RPBE run on Pt diffusion along the Σ5 (310)[001] symmetric tilt grain boundary in fcc Rh (remark: the same calculation in r2SCAN missed its lab check) finished: energy penalty for substitutional occupancy by Pt relative to its most stable state there = 0.00 eV, substitutional platinum–rhodium vacancy pair energy relative to the most stable platinum state there = 1.11 eV, energy penalty for Pt as an interstitial or interstitialcy relative to its most stable state there = 0.99 eV